Calculated properties

Pd2In3 (space group P-3m1), geometry optimized at the r²SCAN level | r²SCAN+SOC | resistivity–mean free path product for transport along a, constant-λ approximation 13.3 ×10⁻¹⁶ Ω m² | c-axis ρ₀λ figure of merit in the constant-mean-free-path approximation 19.7 ×10⁻¹⁶ Ω m² | ρ·λ (constant-MFP model, with ρ taken as 3/Tr σ) 14.9 ×10⁻¹⁶ Ω m²
the gas-phase dissociative ionization e⁻ + HfClBr → HfBr⁺ + Cl + 2 e⁻ | B2GP-PLYP-D3(BJ)//ωB97X-D3(BJ) (remark: not checked against measurements) | thermodynamic threshold (T = 0 K) 12.17 eV
amorphous SiO2 with 4.1×10¹⁴ OH/cm², inhibitor layer of (dimethylamino)trimethylsilane (bound by SiMe3(NMe2) + H* → SiC3H9* + C2H7N), surface cell area 1.45 nm² | ωB97M-V//r²SCAN+rVV10 (remark: r2SCAN+rVV10 missed its lab check on layers' densities and losses; one patch of a glass that a learned potential made; the slab has a lower form) | saturation coverage, until sites run out or further molecules gain over 0.5 eV less than the first 2.8 molecules per nm²
hydroxylated (001) surface of monoclinic ZrO2, bearing 7.5 bridging OH groups per square nanometre, reaction O-H* + AlEt3 → O-AlEt2* + C2H6 (first ligand exchange), 1.07 nm² supercell | RPBE//r²SCAN+rVV10 (remark: not checked against measurements) | adsorption energy before reaction (negative if bound) 0.18 eV | energy of reaction between isolated reactants and isolated products -1.37 eV | E(separated products, best site found) − E(separated reactants) -2.11 eV | energy of reaction from isolated reactants to adsorbed products, before any product desorbs -1.16 eV | energy cost of desorbing the gaseous product from the surface -0.21 eV
beta-Ga2O3 (space group C2/m), N on O's site, threefold (two tetrahedral Ga neighbors) O site, neutral, 1 unpaired electron, 1e20 defects/cm³, averaged over directions | PBEsol (partly with r²SCAN force constants) + T-matrix and Boltzmann transport (remark: the same calculation in r2SCAN missed its lab check; leaves out scattering by the defect's spin or reorientation) | κ_L (300 K, defect mass perturbation only) 17.0 W m⁻¹ K⁻¹ | κ_lat at 300 K with the defect modeled as a pure force-constant perturbation 16.5 W m⁻¹ K⁻¹
amorphous In-Ga mixed oxide with a molar In-to-Ga ratio of 1:5, Ga atom (bonded to 4 O; 3.18 Å from the defect) at interstitial H (charge -1; as H on metal; nearest metals Ga at 1.5 Å, Ga at 2.5 Å, In at 2.5 Å, Ga at 3.0 Å and Ga at 3.2 Å) | HSE06 on r²SCAN geometries (remark: such values missed their lab check; a learned potential made the glass; usually not the lowest form at this charge; includes a lasting rearrangement of the glass; the sign means little, as η is near 1) | ⁷¹Ga quadrupole coupling constant (C_Q) 13.6 MHz
an isolated pair of neutral Sr and Sn atoms, lowest electronic state found, relative to the separate atoms | scalar-relativistic ωB97M-V (remark: not checked against measurements) | pair potential V(r) at r = 2.2 Å 3.118 eV | pair potential V(r) at r = 2.4 Å 1.278 eV | pair potential V(r) at r = 2.6 Å -0.028 eV | pair potential V(r) at r = 2.8 Å -0.692 eV
reaction GeBr2I(g) + e⁻ → GeBrI⁺(g) + Br⁻(g) + e⁻ | B2GP-PLYP-D3(BJ)//ωB97X-D3(BJ) (remark: not checked against measurements) | thermodynamic threshold (T = 0 K) 7.55 eV
reaction CBrI(g) + e⁻ → CBr⁺(g) + I⁻(g) + e⁻ | B2GP-PLYP-D3(BJ)//ωB97X-D3(BJ) (remark: not checked against measurements) | thermodynamic threshold (T = 0 K) 7.79 eV
hydroxylated (111)-oriented MgO slab with 13.1 bridged OH groups per nm², O atom (in C2F3O2; bonded to C; accepting 2 H bonds from O) of the adsorbed product of the step OH* + CF3COOH → O2CCF3* + H2O, surface coverage 1.09 nm⁻² | r²SCAN on r²SCAN+rVV10 geometries (remark: the product may have lower forms; less sure, as electrons probably drifted into a level that the hole pulls down) | O Bader charge (core-hole state, incl. hole charge) -0.68 e | extra electrons in the adsorbate's Bader volumes with the core hole relative to the ground state (overestimate of charge transfer) 0.18
F/CoAl(110) adlayer system with atomic F on the mixed Al/Co termination, supercell area of 0.91 nm² | optB88-vdW//rev-vdW-DF2 (remark: not checked against measurements) | average formation energy per adsorbate at a coverage of 1.1 nm⁻², relative to gas-phase F2 -3.65 eV | average formation energy per adsorbate at a coverage of 4.4 nm⁻², relative to gas-phase F2 -3.83 eV | average formation energy per adsorbate at a coverage of 8.8 nm⁻², relative to gas-phase F2 -3.80 eV
H abstraction from adsorbed cyclopentadiene by the Ru(10-11) surface to form Cp(ads) and H(ads) | harmonic transition-state theory on rev-vdW-DF2 (remark: this method missed its lab check on barriers) | lg(k_fwd/s⁻¹) at 200 °C 11.2 | lg(k_fwd/s⁻¹) at 300 °C 11.6 | lg(k_fwd/s⁻¹) at 400 °C 11.9 | base-10 logarithm of the per-site reverse rate constant in s⁻¹ at 300 °C and unit coverages 4.6 | log10 of the reactive sticking coefficient at 300 °C 0.0